DFT results

compound & space group & case & observed & functional & remark & result \\
\hline
Sr2FeTaO6 & P4/mmm & [100] axis strained uniaxially by -1.6% & - & SevenNet-0 (machine-learned potential) & - & strain-induced change in total energy 2.954 meV/atom; uniaxial normal stress (compression negative) -4.613 GPa \\
SrNbO3 & Pm-3m & on the lattice of SrTiO3 & - & DFT-PBEsol & doubtful & density of states within about 0.2 eV of the Fermi energy 0.208 states/eV per atom \\
LiInTe2 & I4/mcm & - & - & DFT-PBEsol & doubtful: it includes the strain energy of another functional's geometry & E_form -0.5 eV/atom \\
hcp Ir & P63/mmc & +2% biaxial strain in the (0001) plane & - & DFT-r2SCAN & doubtful & average Fermi velocity 4.848 10⁵ m/s; strain-induced change in total energy 21.97 meV/atom \\
PbS2O5 & P21/c & - & - & DFT-PBE & doubtful & electron effective mass 1.78 m₀ \\
macedonite (lead titanate) & - & - & - & DFT-PBEsol & - & relative energy vs. the Pm-3m polymorph -16.01 meV/atom \\
TaNb3As2P2 & Cm & +1.6% axial strain along [100] at fixed cross-section & - & DFT-PBE & - & strain-induced change in total energy 3.185 meV/atom; uniaxial normal stress (compression negative) 3.980 GPa \\
FeMn2CSn & P4/mmm & +1.5% uniaxial strain along [100] & - & DFT-PBE & - & density of states within about 0.2 eV of the Fermi energy 0.895 states/eV per atom; spin polarisation of the electronic states near the Fermi level -11.19 %; largest on-site spin moment 1.543 Bohr magnetons; strain-induced change in total energy 2.260 meV/atom; uniaxial normal stress (compression negative) 4.036 GPa \\
Fe5TiO8 & R-3m & with the lattice vectors of Fe5NiO8 & - & DFT-PBE & doubtful & density of states within about 0.4 eV of the Fermi energy 1.058 states/eV per atom; spin polarisation of the electronic states near the Fermi level -22.13 % \\
InGaSe2 & - & sheet, under an in-plane biaxial strain of +0.75% & - & DFT-PBEsol & doubtful & CBM depth below vacuum 4.5 eV \\
Zr2WVO8 & Cmmm & - & - & DFT-r2SCAN & - & E_form -3.0 eV/atom \\
FeSi-type ruthenium monosilicide & - & - & - & PET-OMAD-S (machine-learned potential) & - & polycrystalline longitudinal sound velocity 6.242 km/s; shear sound speed (polycrystalline) 3.301 km/s; θ_D from elastic constants 468.7 K \\
Au3TaSe2Te2 & Cmm2 & - & - & DFT-PBEsol & - & E_form -0.2 eV/atom \\
magnesium orthosilicate & Fd-3m & - & Mg2SiO4 (forsterite, Pnma): optical gap = 7.5 eV (single crystal, onset of absorption, possibly excitonic, band gap may be higher, optical transmission) & HSE06@PBE & - & calculated energy band gap 6.9 eV \\
Sr4HfCr3O12 & Cmmm & - & - & PBE+U & - & largest on-site spin moment 2.040 Bohr magnetons \\
SnSiC2 & P3m1 & P3m1 ordered phase, 38% dissimilar pairs & - & PBEsol+D3 & doubtful: it includes the strain energy of another functional's geometry & E_form 0.4 eV/atom \\